orthorhombic ordered Mg₀.₇₅Zn₀.₂₅S₀.₂₅Te₀.₂₅Se₀.₅ (space group Amm2, no. 38), keeping the Cd₃ZnSTeSe₂ lattice by B1WC → computed Eg (direct) 1.736 eV
rhombohedral Na₂InBiCl₆ (space group R3, no. 146), keeping the Na₂InBiBr₆ lattice by LDA → computed Eg (direct) 2.693 eV
monoclinic AsCl₅ (space group C2/m, no. 12), pressure: 0.5 GPa by GW (G0W0@r2SCAN) → computed Eg (direct) 3.081 eV
monoclinic ordered Ga₀.₁₂₅Al₀.₈₇₅P₀.₂₅As₀.₇₅ (space group Pm, no. 6), +2% biaxial strain in (100), no Poisson relaxation by HSE06 → computed Eg (direct) 2.048 eV, strain-induced change in total energy 9.480 meV atom⁻¹, average in-plane stress (σxx + σyy)/2 (tensile > 0) 3.474 GPa